Computed values

Formula & Symmetry & System & Method & Remark & Result \\
\hline
Ge$_{3}$Se$_{4}$ & C2/m, no. 12 & +1.6% biaxial (010) strain at constant perpendicular cell length & DFT (r2SCAN) & - & mean density of states in a window of roughly ±0.2 eV centred on E$_{F}$ 0.359 states/eV per atom; E(ε) − E(0) 3.753 meV atom⁻¹; direction-averaged in-plane stress σ$_{ip}$ (positive for tension) 1.694 GPa \\
Ag4Pt & R-3m & - & MACE-MPA-0 (machine-learned potential) & - & wavenumber of the lowest-lying optical phonon at the Brillouin zone centre (negative if imaginary) 35.65 cm-1 \\
Sn3Si6C & Imm2 & - & DFT (r2SCAN) & doubtful: the k-mesh, or the interpolation on it, may be too coarse & mean density of states in a window of roughly ±0.2 eV centred on E$_{F}$ 0.121 states/eV per atom \\
CoIrSb$_{2}$O$_{8}$ & P$\bar{1}$, no. 2 & - & DFT (LDA) & - & mean density of states in a window of roughly ±0.4 eV centred on E$_{F}$ 0.501 states/eV per atom \\
C$_{20}$Cl$_{14}$N$_{4}$ & P$\bar{1}$, no. 2 & at a pressure of 3 GPa & WC & - & electron effective mass m* 1.88 m₀ \\
CsTl2NbTe4 & I-42m & - & PET-OMAD-S (machine-learned potential) & - & C44 3.78 GPa; isotropic Poisson ratio (VRH) 0.360; v$_{L}$ (polycrystal) 1.878 km s⁻¹; S-wave velocity of the polycrystalline material 0.879 km s⁻¹; θ$_{D}$ from the mean sound velocity 87.73 K \\
Pb$_{2}$CdBeS$_{4}$ & P3m1, no. 156 & - & DFT (r2SCAN) & - & cell volume per atom 26 Å³ per atom \\
Pt$_{7}$Pb & Fm$\bar{3}$m, no. 225 & - & DFT (r2SCAN) & - & incompressibility 230 GPa \\